Simulation summary

We ran rev-vdW-DF2 on SiH3 adsorbed on the CH3-precovered (6.8 nm⁻²), Co/Si-terminated CoSi(100) surface (surface cell area 1.17 nm²) and found that its nearest surface Co distance from adsorbate Si is 2.26 Å, its nearest-neighbour distance from adsorbate Si to surface Si is 2.67 Å, its nearest surface Co distance from adsorbate H is 1.58 Å and its maximum Si-H bond length within the adsorbate is 1.71 Å.